formula	symmetry	system	method	remark	result
C₈H₇BrO₂	P1̄	+2% equibiaxial strain in (001), other strain components zero	r²SCAN+D3(BJ)	doubtful	hole effective mass (harmonic mean over directions) 4.092 m_0
Br1 C1 N1	R3m	-	PET-MAD-S 1.6+D3(BJ) (machine-learned potential)	-	c44 1.84 GPa; Poisson's ratio ν_H in the Hill approximation 0.291